{"compound": "clean (111) surface of iridium", "system": "surface Ir atom (bonded to 9 Ir, and to C of the adsorbate; 0.2 Å above the adsorbate-free surface's top heavy atom) beside reacted COS (split into CO (on Ir) and S (on Ir)), coverage 0.98 per nm²", "method": "RPBE ΔSCF on r²SCAN+rVV10 geometries", "remark": "its lab check passed, but had no case like this; other products may be lower", "Ir 4f7/2 BE (vs. E_F, one-point calibration to experiment) [eV]": 61.02, "Ir 4f7/2 relative binding energy (substrate line set to zero) [eV]": 0.21}